Within DFT-r2SCAN, Ba2ScO3F in P4/nmm is found to have an E_f of -3.56 eV/atom.